Calculated properties

r2SCAN run on Sc₂ZrPdCu₂Al₃ in Amm2 (remark: metallic, and in good metals electrons carry most of the heat) finished: Wiedemann–Franz electronic thermal conductivity at 300 K = 13 W/m-K, bulk/shear modulus ratio = 2.21, longitudinal wave velocity = 5.90 km/s, transverse speed of sound = 3.13 km/s, average sound velocity = 3.50 km/s, θ_Debye = 406 K, lower limit of lattice thermal conductivity = 1.0 W/m-K
r2SCAN run on Rh₃Cu₂Sb in P-3m1 finished: real part of the dielectric constant at a wavelength of 633 nm = -0.39, ε2 at 633 nm = 21
r2SCAN run on Pd5GaAs in P4/mmm finished: σ_abs/V for a small spherical nanoparticle in water at λ = 400–700 nm = 16 μm²/μm³, σ_abs/V for a small spherical nanoparticle in water at λ = 700–1350 nm = 2.9 μm²/μm³
r2SCAN run on Hf2ZrNi4Ge2Si2 in Immm finished: dNN(Ni–Si) = 2.35 Å, dNN(Ni–Ge) = 2.40 Å, dNN(Hf–Ni) = 2.73 Å, dNN(Zr–Si) = 2.73 Å
r2SCAN run on Nb5Fe6Al in Immm finished: V/N = 14.1 Å3/atom
r2SCAN run on MgHf₂Al₃ in P6₃/mmc finished: average Bader volume per Mg atom = 5.5 Å³, average Bader volume per Hf atom = 19.6 Å³, average Bader volume per Al atom = 21.0 Å³
r2SCAN run on Ag6ReF12 in R-3 finished: principal EFG component Vzz at the Ag site = 4.51 ×10²¹ V/m², ηQ(Ag) = 0.95, principal EFG component Vzz at the Re site = -2.13 ×10²¹ V/m², ηQ(Re) = 0.00, absolute value of the nuclear quadrupole coupling constant of rhenium = 100 MHz, Re NQR frequency ν_NQR (highest line) = 30.0 MHz
r2SCAN run on Nb6NiSn2 in P-62m finished: Nb 4d projected DOS at the Fermi level (states/eV per Nb atom) = 0.72, Ni 3d projected DOS at the Fermi level (states/eV per Ni atom) = 0.56, Sn 5s projected DOS at the Fermi level (states/eV per Sn atom) = 0.015, Sn 5p projected DOS at the Fermi level (states/eV per Sn atom) = 0.086
r2SCAN shifted to the HSE06 gap run on TaCoGe in F-43m finished: direct-transition absorption coefficient α(589 nm) = 0.00 per μm, η_max of an ideal 0.5 μm thick solar cell (direct transitions only) = 12.0 %
r2SCAN run on Sc₂ZrAl₂ in Cmcm finished: stiffness coefficient c44 = 41.5 GPa, stiffness coefficient c55 = 93.6 GPa, stiffness coefficient c66 = 74.1 GPa
r2SCAN run on Ti₆TaAl₅ in Cmmm finished: stiffness coefficient c44 = 97.2 GPa, stiffness coefficient c55 = 106 GPa, stiffness coefficient c66 = 10.7 GPa
r2SCAN+U+rVV10 run on TlSrFeCl₅ in C2/c finished: magnetization M = 0.50 μB/atom
r2SCAN run on NbCo₄Ag in F-43m finished: interband contribution to ε2 at 0.5 eV = 94, interband contribution to ε2 at 0.75 eV = 51, interband contribution to ε2 at 1 eV = 45, interband contribution to ε2 at 1.25 eV = 44, interband contribution to ε2 at 1.5 eV = 35, interband contribution to ε2 at 2 eV = 25
r2SCAN run on Hf₆RuSn₂ in P-62m finished: stiffness coefficient c11 = 195 GPa, stiffness coefficient c12 = 101 GPa, stiffness coefficient c13 = 97.5 GPa, stiffness coefficient c33 = 168 GPa, stiffness coefficient c44 = 88.2 GPa
r2SCAN+U run on NiPtF6 in Fm-3m finished: electron effective mass for density of states calculations = 3.3 m0, effective conduction band density of states (300 K) = 1.5e+20 per cm³, E(next same-spin CB) − E(lowest CB) = 0.34 eV, mh* = 4.8 m0, hole density-of-states effective mass = 19 m0, Nv at 300 K = 2.1e+21 per cm³
r2SCAN run on MnFe₆Al₅ in Cmmm finished: d ln μ/d ln V of the magnetic moment μ = 1.47, bulk modulus = 91.0 GPa